DFT results

r²SCAN predicts that Hg2Cd2SeSTe2 (Pm, monoclinic) has a ΔH_f of -0.42 eV atom⁻¹.